DFT (PBE) gives the lead zirconium tin oxide Pb2ZrSnO6 in P4mm, #99 a formation energy of -1.95 eV/atom.
PBE+D3(BJ) gives In4Ga3P6As in Cm, #8 (remark: doubtful: it includes the strain energy of another functional's geometry) a formation energy of -0.29 eV/atom.
SevenNet-0 (machine-learned potential) gives PbZrO3 in Pbam a formation energy of -2.47 eV/atom.
SCAN gives Sn2ZrTiO6 in P4mm a formation energy of -2.58 eV/atom.
DFT (PBE) gives Ca5Cl2Br8 in P4/n, #85 a formation energy of -2.19 eV/atom.
DFT (PBEsol) predicts that the tungsten molybdenum oxide WMoO6 in Pmma, #51 has a formation energy of -2.03 eV/atom.
DFT (PBEsol) predicts that In2GaN3 in Imm2 has a formation energy of -0.16 eV/atom.
DFT (PBE) predicts that HfSnSi2O8 in Immm, #71 has a formation energy of -2.36 eV/atom.
DFT (PBE) predicts that the barium scandium zirconium oxide BaSc2ZrO6 in R32, #155 has a formation energy of -3.18 eV/atom.
DFT (PBEsol) gives the sodium lithium manganese selenide NaLiMn2Se4 in Pm, #6 (remark: doubtful: it includes the strain energy of another functional's geometry) a formation energy of -0.46 eV/atom.
DFT (r2SCAN) predicts that rutile HfO2 has a formation energy of -3.89 eV/atom. Experiment gives HfO2 (phase not stated) a formation enthalpy of -3.92 eV/atom (298 K).
SCAN predicts that KNaGeF6 in F-43m has a formation energy of -2.95 eV/atom.
DFT (PBE) gives Zr4C3N in Pm-3m (remark: doubtful: it includes the strain energy of another functional's geometry) a formation energy of -1.17 eV/atom.
SevenNet-l3i5 (machine-learned potential) predicts that the Pt-Cu-Al compound PtCu6Al in R-3m, #166 has a formation energy of -0.12 eV/atom.
DFT (PBEsol) gives CaHfAu2Sn4 in P4/mmm a formation energy of -0.39 eV/atom.
PBE+U gives Li3Fe4CdO8 in C2/m a formation energy of -1.76 eV/atom.
DFT (PBEsol) gives the lead cadmium sulfide PbCdS2 in P4/mmm, #123 a formation energy of -0.48 eV/atom.
PET-OMat-S (machine-learned potential) gives CdHgSeTe in P3m1 a formation energy of -0.35 eV/atom.
DFT (PBEsol) predicts that WTeMoO9 in P-3m1, #164 (P-3m1 order with 0% unlike pairs) has a formation energy of -1.65 eV/atom.
WC gives the cobalt silicide CoSi in F-43m, #216 a formation energy of 0.40 eV/atom. Measurements on CoSi (FeSi type, P213) find a formation enthalpy of -24 kcal/mol.
DFT-LDA predicts that GeO2 in Fm-3m has a formation energy of -1.43 eV/atom. In the lab, GeO2 (phase not stated) shows a formation enthalpy of -580 kJ/mol (298 K).
DFT (PBEsol) predicts that the titanium platinum nickel germanide Ti2PtNiGe2 in P-4m2, #115 has a formation energy of -0.80 eV/atom.
WC predicts that zinc-blende SiC (remark: doubtful: it includes the strain energy of another functional's geometry) has a formation energy of -0.26 eV/atom. Measurements on SiC (F-43m) find a formation enthalpy of -62.7 kJ/mol (3C, 298 K).
DFT (PBEsol) gives TeMoO6 in P2_1/m, #11 a formation energy of -1.39 eV/atom.